Calculated properties

| compound | symmetry | case | method | remark | result |
|---|---|---|---|---|---|
| amorphous InGaZnO4 (cooled at 270 K/ps) | - | O atom (bonded to 2 Ga and 1 Zn; 2.48 Å from the defect) at interstitial H (charge -1; as H on metal; nearest metals Ga at 1.7 Å, In at 2.3 Å, Ga at 2.5 Å, Ga at 2.6 Å and Zn at 3.1 Å) | r²SCAN | such values missed their lab check; a learned potential made the glass; usually not the lowest form at this charge | electric quadrupole coupling constant C_Q of the O-17 nucleus 4.93 MHz; electric field gradient asymmetry parameter 0.33 |
| ring-C5 adsorbed on Rh(211) | - | ring-C5: a ring of bare carbon atoms | rev-vdW-DF2 | the surface itself rearranges | minimum bond length from adsorbed-species carbon to surface rhodium 1.86 angstrom; maximum C–C bond distance in the adsorbate 1.49 angstrom |
| TiSi | Pnma | hydrogen interstitial migration | RPBE on rescaled r²SCAN geometries | not checked against measurements | diffusion barrier along [010] without ZPE correction 0.60 eV; activation energy for migration parallel to [010] including r2SCAN zero-point energy 0.62 eV |
| alpha-Al₂O₃ | - | iridium interstitial, net magnetization 0 μB (q = +3), 1 μB (q = +2), metastable geometry for q = +2 | r²SCAN + one-dimensional multiphonon theory with HSE06 coupling | the same atoms are lower as another defect; the carrier changes its orbital on the way; from an extrapolated curve; other routes probably dominate; such values missed their lab check badly, and real capture can be far faster | direct MPE electron capture cross section at 300 K (initial charge +3) 1.1e-15 cm² |
| reaction dmpd* + O* → CH3C(CH2)CHC(CH2)CH2* + OH* on Ru(10-15) | - | dmpd: 2,4-dimethylpentadienyl | harmonic transition-state theory on optB88-vdW//rev-vdW-DF2 | the same calculation in rev-vdW-DF2 missed its lab check on barriers | lg(kf/s⁻¹) at 200 °C, site-normalised, unit coverages -5.2; lg(kf/s⁻¹) at 300 °C, site-normalised, unit coverages -2.0; lg(kf/s⁻¹) at 400 °C, site-normalised, unit coverages 0.2; log10 of the reverse rate coefficient in s⁻¹ per surface site at 300 °C, for unit coverages of the reacting species 0.9 |
| a-In-Zn-O (cation ratio In:Zn = 1:1) | - | O atom (bonded to 2 In and 2 Zn at 2.06 to 2.27 Å), quenched sample no. 3, free of defects | HSE06 on r²SCAN geometries | such values missed their lab check; a learned potential made the glass | electric quadrupole coupling constant C_Q of the O-17 nucleus 1.64 MHz |
| gaseous HfF4(CO)⁺ | - | doublet, in loosely held pieces, cation of: carbonyltetrafluorohafnium | ωB97X-D3(BJ) | DFT may falsely share the charge between the ion's pieces | minimum internuclear distance r_min(Hf–F) 1.865 angstrom; d(Hf–C) 3.622 angstrom |
| a-In–Ga–Zn–O with cation ratio In:Ga:Zn = 1:3:6 | - | O atom (bonded to 1 Ga and 3 Zn at 1.83 to 2.04 Å), quenched sample no. 3, free of defects | r²SCAN | such values missed their lab check; a learned potential made the glass | electric quadrupole coupling constant C_Q of the O-17 nucleus 2.71 MHz; electric field gradient asymmetry parameter 0.68 |